First-principles data

When an anatase cell of 16 TiO2 units in which aluminum replaces 1 of the titanium atoms and chlorine replaces 1 of the oxygen atoms (minimum-energy configuration among those examined, symmetry P1, at zero applied stress) is calculated with r2SCAN+rVV10 (remark: not checked against measurements), the effective co-ordination number of aluminum is 5.1, the maximum displacement of aluminum atoms from their ideal sites is 0.19 Å, the maximum displacement of oxygen atoms from their ideal sites is 0.34 Å and the maximum displacement of chlorine atoms from their ideal sites is 0.69 Å. When lutetium-doped wurtzite AlN (16.7% of cation sites) ((0001) film, in-plane biaxial strain -3%, a single quasi-random Al40Lu8N48 configuration) is calculated with r2SCAN+rVV10, the ECN(Al) is 4.0, the average bond length of Al is 1.879 Å, the ECN(Lu) is 4.0, the average bond length of Lu is 2.122 Å, the ECN(N) is 3.7 and the average bond length of N is 1.897 Å. When lanthanum-doped wurtzite AlN (16.7% of cation sites) ((0001) film, in-plane biaxial strain +2%, a single quasi-random Al40La8N48 configuration) is calculated with r2SCAN+rVV10, the ECN(Al) is 3.9, the average bond length of Al is 1.932 Å, the ECN(La) is 4.2, the average bond length of La is 2.361 Å, the ECN(N) is 3.5 and the average bond length of N is 1.943 Å. When wurtzite-type AlN containing O at 6.25% of anion sites and charge-balancing cation vacancies at 2.08% of cation sites ((0001)-oriented layer strained -3% along both in-plane axes, Al47N45O3 cell) is calculated with r2SCAN+rVV10, the ECN(Al) is 4.0, the average bond length of Al is 1.855 Å, the ECN(N) is 4.0, the average bond length of N is 1.858 Å, the ECN(O) is 3.0 and the average bond length of O is 1.801 Å.